First-principles data

When Ce2Si7(110) surface in #65 (t_film = 11.4 Å) is calculated with hybrid DFT (HSE06), the vacuum work function is 4.29 eV. We ran DFT (PBEsol) on the (11-20) surface of IrCu3 in R-3m (6.5 Å film) and found that its vacuum work function is 4.67 eV. We ran hybrid DFT (HSE06) on Sn2Sc6Si(10-10) surface in #189 (t_film = 13.3 Å) and found that its vacuum work function is 3.60 eV. When the neutral V_{F} defect in a sheet of Sc2CF2 (35-site supercell) is calculated with DFT-LDA (remark: doubtful), the vacuum work function is 3.77 eV. We ran DFT (r2SCAN) on a (010)-oriented slab of Cu5Pd6Ta (approximately 12 Å in thickness, {110}-oriented in the parent tetragonal frame, nickel in place of the outermost copper) (remark: doubtful) and found that its vacuum work function is 4.71 eV. We ran SCAN+rVV10 on a (0001) film of Rh2In3 (about 11 Å thick, with Ga for the outermost In) and found that its vacuum work function is 4.85 eV. When a (001)-oriented slab of AgMgBa (thickness ≈ 9 Å, indices referred to the ordered cell, Sr substituted for the outermost Ba) is calculated with hybrid DFT (HSE06), the vacuum work function is 2.53 eV. We ran DFT (r2SCAN) on the (010) surface of W3B in Cmcm (13.8 Å film) and found that its vacuum work function is 5.05 eV.